| compound | space group | system | functional | remark | result |
|---|---|---|---|---|---|
| Zn₃NiS₅ | Pmn2₁, #31 | - | r²SCAN+rVV10 | - | calculated bandgap 0.0 eV |
| La2BeGeSiB | P63mc | (10-14) surface | DFT (PBEsol) | - | E_surf 1.2 J/m² |
| NiV₂Cl₆ | R3̄, #148 | - | r²SCAN+U | the magnetic order is undecided | magnetic moment 0.1 μB per atom |
| Co₃TiS₅ | P3̄m1, #164 | - | r²SCAN+rVV10 | - | magnetic moment 0.0 μB per atom |